Simulation summary

Q: What does r²SCAN give for a (110)-oriented surface of orthorhombic Zr3Ta2Ga2Si in Cmcm?
A: The γ_surf is 2.19 J/m2.

Q: What does r2SCAN+rVV10 give for the (010) surface of HgSnSe in Cmme?
A: The γ_surf is 0.38 J/m2.

Q: What does r²SCAN give for a (11-23)-oriented surface of rhombohedral PaSc3Ir3PtSb3Te in R3m?
A: The γ_surf is 1.30 J/m2.

Task: estimate the r²SCAN result for the (010) surface of LiGaSiSe4 in Pc.
Answer: γ_surf 0.40 J/m2

Q: What does PBEsol give for a (210)-oriented surface of tetragonal CoPd6AuSe4S4 in P-4?
A: The γ_surf is 0.71 J/m2.

Task: estimate the r2SCAN+rVV10 result for a (102)-oriented surface of tetragonal Fr4Sr3CaBi4 in P4/nmm.
Answer: γ_surf 0.44 J/m2

Q: What does r2SCAN+rVV10 give for a (13-41)-oriented surface of rhombohedral indium trihydroxide in R-3?
A: The γ_surf is 0.99 J/m2.

Task: estimate the r²SCAN result for a (311)-oriented surface of cubic VRuAs in F-43m (remark: may be polar).
Answer: γ_surf 1.92 J/m2

Q: What does r2SCAN+rVV10 give for a (10-10)-oriented surface of hexagonal KSnAs in P63mc?
A: The γ_surf is 0.56 J/m2.

Task: estimate the r²SCAN result for a (01-12)-oriented surface of rhombohedral V12Cu3Ga5N4 in R3.
Answer: γ_surf 2.50 J/m2

Q: What does r²SCAN give for a (106)-oriented surface of tetragonal Sr2Mn2ZnAs2O2 in I4/mmm (remark: may be polar)?
A: The γ_surf is 1.21 J/m2.

Q: What does r²SCAN give for a (011)-oriented surface of triclinic Tm3B49C7 in P1 (remark: may be polar)?
A: The γ_surf is 2.75 J/m2.

Q: What does r2SCAN+rVV10 give for a (11-26)-oriented surface of rhombohedral LiGeTe2 in R-3m?
A: The γ_surf is 0.36 J/m2.

Q: What does r²SCAN give for a (101)-oriented surface of L10 NiPt in P4/mmm?
A: The γ_surf is 1.96 J/m2.

Q: What does r²SCAN give for a (0001)-oriented surface of rhombohedral MnAlO2 in R-3m (remark: may be polar)?
A: The γ_surf is 1.93 J/m2.

Q: What does r²SCAN give for a (11-23)-oriented surface of rhombohedral Ti3N2 in R-3c?
A: The γ_surf is 2.24 J/m2.

Task: estimate the r2SCAN+rVV10 result for a (10-11)-oriented surface of rhombohedral NaCd2InS4 in R32.
Answer: γ_surf 0.16 J/m2

Task: estimate the r²SCAN result for a (105)-oriented surface of tetragonal ZrFe2Ge2 in I4/mmm.
Answer: γ_surf 1.38 J/m2

Q: What does r²SCAN give for a (120)-oriented surface of orthorhombic Zn2Ti3O8 in Cmce (remark: perhaps lowered by a distortion)?
A: The γ_surf is 0.83 J/m2.

Q: What does r²SCAN give for a (102)-oriented surface of scandium orthoaluminate perovskite?
A: The γ_surf is 1.83 J/m2.

Task: estimate the r2SCAN+rVV10 result for a (010)-oriented surface of orthorhombic AgPSe in Pnma.
Answer: γ_surf 0.42 J/m2

Task: estimate the r²SCAN result for the (001) surface of TiMnH in P4/nmm.
Answer: γ_surf 1.65 J/m2

Task: estimate the r²SCAN result for a (331)-oriented surface of cubic MnFeCo2 in Fm-3m.
Answer: γ_surf 2.75 J/m2

Q: What does r²SCAN give for a (01-11)-oriented surface of trigonal Ti3CrCo6Si2 in P3m1?
A: The γ_surf is 2.59 J/m2.